Computed values

At the HSEsol level, trigonal W2SeTe3 (P-3m1) (P-3m1 ordering, 20% unlike pairs) (remark: doubtful: it includes the strain energy of another functional's geometry) shows an energy measured from that of the P3m1 ordering with an unlike-pair fraction of 20% of 1.369 meV per atom. At the DFT (PBE) level, trigonal InGa2BP4 (P3m1) (P3m1 ordering, 30% unlike pairs) shows an energy measured from that of the P3m1 ordering with an unlike-pair fraction of 20% of -0.483 meV per atom.